Computed values

| Formula | Symmetry | Functional | Plasma frequency ω_p [eV] | Root-mean-square Fermi velocity [×10⁵ m/s] | ρλ [×10⁻¹⁶ Ω m²] | Minimum plasma energy ħω_p [eV] | Highest plasma frequency ω_p in any direction [eV] | Figure of merit ρλ along the optimal transport axis [×10⁻¹⁶ Ω m²] |
|---|---|---|---|---|---|---|---|---|
| Ga₄Pd₃RhSr₂ | No. 115 | r²SCAN | 4.16 | 5.63 | 17.3 | 3.65 | 4.39 | 14.8 |